unmodified titanium (0001), ordered monolayer of the amine C6H7N (R-NH2 → RNH2*, R = phenyl), 3.85 molecules per nm², 2 per cell by r²SCAN+rVV10 on rev-vdW-DF2 geometries (remark: not checked against measurements; r2SCAN+rVV10's magnetism here may be an artefact) -> substrate workfunction (WF) before SAM deposition 4.63 eV
bare Pt(111), ordered monolayer of the carboxylic acid C9H18O2 (R-COOH → RCOO* + ½ H2, R = octyl), 5 molecules per nm², 1 per cell by optB88-vdW on rev-vdW-DF2 geometries (remark: not checked against measurements; noisy by about 0.05 eV) -> substrate workfunction (WF) before SAM deposition 5.99 eV
adsorbate-free RuAl(110), ordered monolayer of the thiol C6H6S (R-SH → RS* + ½ H2, R = phenyl), 3.19 molecules per nm², 2 per cell by r²SCAN+rVV10 on rev-vdW-DF2 geometries (remark: not checked against measurements; r2SCAN+rVV10's magnetism here may be an artefact) -> substrate workfunction (WF) before SAM deposition 4.82 eV
unmodified iridium (111), ordered monolayer of the carboxylic acid C7HF5O2 (R-COOH → RCOO* + ½ H2, R = pentafluorophenyl), 3.14 molecules per nm², 2 per cell by r²SCAN+rVV10 on rev-vdW-DF2 geometries (remark: not checked against measurements) -> substrate workfunction (WF) before SAM deposition 5.64 eV
bare RuO2(110), ordered monolayer of the carboxylic acid C9H18O2 (R-COOH → RCOO* + H*, R = octyl, H* on a surface anion), 2.55 molecules per nm², 1 per cell by rev-vdW-DF2 (remark: not checked against measurements; r2SCAN+rVV10's magnetism here may be an artefact) -> substrate workfunction (WF) before SAM deposition 5.70 eV
bare Al(111), ordered monolayer of the phosphonic acid C12H27O3P (R-PO(OH)2 → RPO3* + H2, R = dodecyl), 3.63 molecules per nm², 1 per cell by r²SCAN+rVV10 on rev-vdW-DF2 geometries (remark: not checked against measurements) -> substrate workfunction (WF) before SAM deposition 4.17 eV
unpassivated tetragonal W<sub>2</sub>N(001) slab with the β-Mo<sub>2</sub>N structure, ordered monolayer of the amine C4H11N (R-NH2 → RNH2*, R = butyl), 3.64 molecules per nm², 2 per cell by BEEF-vdW on rev-vdW-DF2 geometries (remark: not checked against measurements) -> substrate workfunction (WF) before SAM deposition 4.18 eV
bare WC(0001), ending in W, ordered monolayer of the carboxylic acid C7H6O2 (R-COOH → RCOO* + ½ H2, R = phenyl), 4.55 molecules per nm², 2 per cell by optB88-vdW on rev-vdW-DF2 geometries (remark: not checked against measurements; noisy by about 0.05 eV) -> substrate workfunction (WF) before SAM deposition 5.10 eV
bare Au(111), ordered monolayer of the alkyne C14H26 (R-C≡CH → RCC* + ½ H2, R = dodecyl), 4.58 molecules per nm², 1 per cell by optB88-vdW on rev-vdW-DF2 geometries (remark: not checked against measurements; noisy by about 0.05 eV; without the herringbone reconstruction) -> substrate workfunction (WF) before SAM deposition 5.46 eV
unmodified copper (100), ordered monolayer of the thiol C6HF5S (R-SH → RS* + ½ H2, R = pentafluorophenyl), 3.16 molecules per nm², 2 per cell by r²SCAN+rVV10 on rev-vdW-DF2 geometries (remark: not checked against measurements) -> substrate workfunction (WF) before SAM deposition 4.65 eV
bare (0001) surface of θ-TaN ending in an Ta layer, ordered monolayer of the thiol C8H18S (R-SH → RS* + ½ H2, R = octyl), 4.48 molecules per nm², 1 per cell by rev-vdW-DF2 (remark: not checked against measurements) -> substrate workfunction (WF) before SAM deposition 5.31 eV
unmodified nickel (111), ordered monolayer of the carboxylic acid C3H6O2 (R-COOH → RCOO* + ½ H2, R = ethyl), 3.85 molecules per nm², 1 per cell by optB88-vdW on rev-vdW-DF2 geometries (remark: not checked against measurements; noisy by about 0.05 eV) -> substrate workfunction (WF) before SAM deposition 5.39 eV
unmodified silver (111), ordered monolayer of the thiol C11H25NS (R-SH → RS* + ½ H2, R = 11-aminoundecyl), 3.97 molecules per nm², 2 per cell by r²SCAN+rVV10 on rev-vdW-DF2 geometries (remark: not checked against measurements) -> substrate workfunction (WF) before SAM deposition 4.55 eV
pristine (001) surface of β-Mo<sub>2</sub>N, ordered monolayer of the carboxylic acid C13H26O2 (R-COOH → RCOO* + ½ H2, R = dodecyl), 3.69 molecules per nm², 2 per cell by BEEF-vdW on rev-vdW-DF2 geometries (remark: not checked against measurements; r2SCAN+rVV10's magnetism here may be an artefact) -> substrate workfunction (WF) before SAM deposition 4.06 eV
adsorbate-free TiN(100), ordered monolayer of C6H6O (R-OH → RO* + ½ H2, R = phenyl), 4.48 molecules per nm², 2 per cell by optB88-vdW on rev-vdW-DF2 geometries (remark: not checked against measurements; noisy by about 0.05 eV) -> substrate workfunction (WF) before SAM deposition 3.19 eV
bare Rh(111), ordered monolayer of the amine C6H7N (R-NH2 → RNH2*, R = phenyl), 4.6 molecules per nm², 2 per cell by BEEF-vdW on rev-vdW-DF2 geometries (remark: not checked against measurements) -> substrate workfunction (WF) before SAM deposition 5.36 eV